First-principles data

Crystal	Space group	System	Theory	Result	experiment
GaAl3P4	P3m1	-	hybrid DFT (HSE06)	enthalpy of formation -0.68 eV atom⁻¹	-
tetragonal ordered Mg$_{3}$As$_{1.5}$P$_{0.5}$	#137	-	hybrid DFT (HSE06)	calculated smallest direct gap 1.91 eV	-
trigonal ScGa$_{3}$S$_{6}$	#163	-	a learned potential, quasi-harmonic to first order, on a structure that the potential relaxed and DFT didn't	thermal expansion coefficient along the c axis at 300 K from a machine-learned potential 3.2 ppm/K	-
Mg7Ga3	P63mc	-	DFT (r2SCAN)	modulus of elasticity in shear 22 GPa; modulus of elasticity 57 GPa	-
tetragonal Y$_{2}$O(TeO$_{3}$)$_{2}$	#138	-	DFT (r2SCAN)	modulus of elasticity in shear 48 GPa; modulus of elasticity 125 GPa	-
monoclinic LaAsS$_{3}$	#11	-	r2SCANh	calculated bandgap energy 2.06 eV	-
Cs2Al2OSe3	P-1	-	DFT (r2SCAN)	magnetization M 0.00 μ_B/atom	-
orthorhombic zinc tantalate(1 3 1) surface	-	-	DFT (r2SCAN)	specific surface energy 1.09 J m⁻²	-
MoNS	R-3m	-	r2SCAN+rVV10	bulk modulus B$_{0}$ 87 GPa	-
tetragonal ordered In$_{0.5}$Ga$_{0.5}$N	#122	temperature: 300, bands: hse06, carriers: holes, doping: 19	perturbation theory (r2SCAN)	ε$_{∞}$ used in AMSET 6.9	-
MgCdZn2Sb4	P21	temperature: 900, bands: hse06, carriers: holes, doping: 19	strained cells' levels (r2SCAN, without spin-orbit coupling)	DP constant for holes 1.4 eV	-
orthorhombic PbZrS$_{3}$	#62	-	r2SCAN+rVV10	modulus of elasticity in shear 36 GPa; modulus of elasticity 95 GPa	-
2H-molybdenum diselenide	#194	-	DFT (r2SCAN)	optical dielectric constant calculated with r2SCAN 12.89	electronic permittivity 17.1 (2H, in the basal plane, infrared reflectivity)
MgAl2GeAs4	I-42m	temperature: 300	Boltzmann equation in PET-MAD, on a structure that the potential relaxed and DFT didn't	MLIP-BTE fraction of phonon thermal conductivity arising from intermode tunneling at 300 K 0.29 %; four-phonon scattering fraction for heat-carrying phonons at 300 K (BTE, MLIP) 9.7 %; κ-weighted median phonon MFP (MLIP, BTE, 300 K) 352.2 nm; a-axis lattice thermal conductivity at 300 K (BTE, machine-learned potential) 28.97 W m-1 K-1; BTE-calculated LTC along the b axis at 300 K using a machine-learning force field (MLFF) 28.97 W m-1 K-1; κ$_{ph}$ ∥ c (300 K, BTE, ML potential) 27.62 W m-1 K-1	-
rhombohedral BiSiTe$_{3}$	#148	temperature: 900, bands: hse06, carriers: holes, doping: 19	strained cells' levels (r2SCAN, without spin-orbit coupling)	DP constant for holes 3.1 eV	-
Be2PoTe	R3m	-	r2SCAN+rVV10	bulk modulus B$_{0}$ 56 GPa	-